Calculated properties

- MgCdZn2Se3S (Cm): LDA (remark: doubtful: it includes the strain energy of another functional's geometry) energy of mixing from MgCdZn2S4 and MgCdZn2Se4 in the R3m structure -3.561 meV/atom